Crystal, System, Theory, Remark, IP [eV]
BiSb3S3Te3, "two-dimensional crystal, +3% in-plane biaxial strain", hybrid DFT (HSE06), doubtful, 5.5
WMoS2Se2, "sheet, +1.6% biaxial strain in its plane", DFT (r2SCAN), -, 5.7
Bi2Te3, two-dimensional crystal, DFT (r2SCAN), -, 5.5
InGaSe2, "sheet, +2% uniaxial strain along a shortest lattice vector", DFT (PBEsol), doubtful, 6.0